Formula; Case; Functional; Remark; Lowest principal static k-value; Intermediate principal static dielectric constant; Largest principal component of the total (electronic + ionic) static dielectric tensor
rutile-structured TiO₂ with 1 strontium substituted for titanium and 1 missing oxygen atom per 12 formula units; lowest-energy configuration found, relaxed to zero stress, space group P1, ideal rutile axes with a ≤ b, single domain at 0 K and constant strain; PBEsol; "the same calculation in r2SCAN+rVV10 missed its lab check; the rutile cell is probably only metastable; the rutile cell is partly reconstructed; the rutile cell can't hold a distortion that may lower it; the cell is polar, so this may be a frozen ferroelectric's response; undoped rutile TiO2 comes out much too soft"; 58.2; 62.0; 71.7